1. monoclinic ZrO<sub>2</sub> [P2<sub>1</sub>/c], nearest-neighbor Hf<sub>Zr</sub>–C<sub>O</sub> pair, charge +3, spin 1/2, on the O site with 3 Zr at a mean 2.09 Å, about C1 symmetry, nucleus: Zr with 7 O at 2.09 to 2.23 Å, 2.92 Å from the atom with the most spin: r²SCAN on HSE06 geometries (remark: the isotropic part lacks core polarization; in a test radical the isotropic part was over 25% off the all-electron value) ⁹¹Zr dipolar hyperfine term T (A∥ = a<sub>iso</sub> + 2T) -1.80 MHz